Q: What does r²SCAN give for rhombohedral Zn7Se6Te in R3m?
A: The orientationally averaged effective hole mass (harmonic average) is 0.330 m_0.

Task: estimate the MACE-MPA-0 (machine-learned potential) result for tetragonal RhRuZrSc in P4mm.
Answer: lowest q = 0 optical phonon frequency ν_opt (minus sign if imaginary) 118.6 cm^-1